Calculated properties

perovskite CaTiO3 with 2 Nd for Ca and 2 Al for Ti in 8 formula units (one quasi-random cell, stress-free, space group Pm, pseudocubic axes a ≤ b ≤ c) was studied in LDA (remark: not checked against measurements), where its lattice parameter along the a axis equals 3.756 Å, its unit-cell edge length b equals 3.763 Å, its c lattice parameter equals 3.766 Å and its V/f.u. equals 53.22 Å^3.
Within r2SCAN, layered hexagonal (held flat) Al0.75Sc0.25N with Ca on 8.33% of the cation sites and Ti on 8.33% of the cation sites (stress-free, one quasi-random Al28Sc12Ti4Ca4N48 cell) (remark: not checked against measurements) is found to have a cell parameter a of 3.470 Å and a c-axis lattice constant of 4.336 Å.
Within HSE06, the polar Pca2₁ phase of HfO₂ with 6.25 cat.% Ag and compensating vacancies on 4.69% of O sites (cell and ions relaxed to zero stress, single Hf₃₀Ag₂O₆₁ SQS cell) (remark: not checked against measurements) is found to have a cell parameter a of 5.239 Å, a cell parameter b of 5.043 Å and a c-axis lattice constant of 5.099 Å.
Within PBEsol, rutile TiO₂ with 1 La_Ti and 1 Li_i per 16-f.u. cell (most stable ordering identified (P1), optimized at zero stress, undistorted rutile axes labeled so that a ≤ b) (remark: not checked against measurements; the rutile cell is partly reconstructed; the rutile cell can't hold a distortion that may lower it) is found to have a lattice parameter along the a axis of 4.645 Å, a unit-cell edge length b of 4.695 Å, a c lattice parameter of 2.994 Å, a V/f.u. of 32.64 Å^3 and a largest departure of a unit-cell angle from 90° of 1.1 degrees.
Within r²SCAN+rVV10, cubic rocksalt (B1) AlN with boron and lanthanum substituting 4.17% and 4.17% of the cations, respectively (cell and ions relaxed to zero stress, single Al₄₄B₂La₂N₄₈ SQS cell) (remark: not checked against measurements) is found to have a cell parameter a of 4.126 Å.
h-BN-like ZnO with 4.17% Co substitution on the cation sublattice, layers constrained to be planar (cell and ions relaxed to zero stress, single Zn₄₆Co₂O₄₈ SQS cell) was studied in r2SCAN (remark: not checked against measurements), where its cell parameter a equals 3.419 Å and its c-axis lattice constant equals 4.468 Å.
Within PBEsol, rock-salt CaO with 4 Be for Ca in 16 formula units (one quasi-random cell, stress-free, space group P1, pseudocubic axes a ≤ b ≤ c) (remark: not checked against measurements) is found to have a lattice parameter along the a axis of 4.664 Å, a unit-cell edge length b of 4.718 Å, a c lattice parameter of 4.745 Å, a V/f.u. of 26.01 Å^3 and a largest departure of a unit-cell angle from 90° of 4.4 degrees.
Within PBEsol, rock salt GaN with Be on 12.5% of the cation sites and Si on 12.5% of the cation sites (stress-free, one quasi-random Ga36Be6Si6N48 cell) (remark: not checked against measurements) is found to have a cell parameter a of 4.169 Å.